Calculated properties

- monoclinic hafnium oxide, Nb_Hf-Si_Hf associate, charge state -1, total spin 1, approximate point group C1: r2SCAN on HSE06 geometries net spin on all the Hf atoms 0.13 electrons, net spin on all the Nb atoms 1.42 electrons, net spin on all the O atoms 0.43 electrons, net spin on all the Si atoms 0.02 electrons
- ordered Hf0.5Zr0.5O2 (Pc), W_Hf-O_i associate, polar o-phase, alternating Hf and Zr (001) layers, charge state -2, total spin S = 1, near-C1 point symmetry: PBEsol on HSE06 geometries net spin on all the Hf atoms 0.04 electrons, net spin on all the O atoms 0.47 electrons, net spin on all the W atoms 1.40 electrons, net spin on all the Zr atoms 0.09 electrons
- hafnon (hafnium silicate), v_Si, charge q = +2, electron spin 2, symmetry ≈ Cs: DD-PBE0 on HSE06 geometries (remark: a lower, rearranged state exists; the state is in doubt) net spin on all the Hf atoms -0.06 electrons, net spin on all the O atoms 4.07 electrons, net spin on all the Si atoms -0.01 electrons
- hexagonal lanthanum oxide, Hf_La-v_O associate, charge -3, spin 1, on the O site with 4 La at a mean 2.39 Å, about Cs symmetry: r2SCAN on HSE06 geometries (remark: the ground state is unsure) net spin on all the Hf atoms 0.10 electrons, net spin on all the La atoms 1.34 electrons, net spin on all the O atoms 0.55 electrons